Within rev-vdW-DF2, the reaction Ni(Me-amd)2* → Ni(Me-amd)* + Me-amd* on Ni(111) (Me-amd: N,N'-dimethylacetamidinate) (remark: the barrier may be too low, as DFT didn't follow the whole path) is found to have a length of the breaking Ni-N bond in the transition state of 2.97 Å, an imaginary frequency of the transition state (magnitude, rigid slab) of 51 1/cm, a net Bader charge of the adsorbate at the transition state of -0.58 e and a zero-point energy correction to the forward activation energy of -0.06 eV.

Within rev-vdW-DF2, the reaction NiCp(NO)* → Ni(Cp)* + NO* on Al/Ni-terminated NiAl(110) precovered with 2.1 CH3CH(CH2)CH3 per nm² (surface cell area 0.94 nm²) is found to have a length of the breaking Ni-N bond in the transition state of 2.64 Å, an imaginary frequency of the transition state (magnitude, rigid slab) of 133 1/cm, a net Bader charge of the adsorbate at the transition state of -1.86 e and a zero-point energy correction to the forward activation energy of -0.05 eV.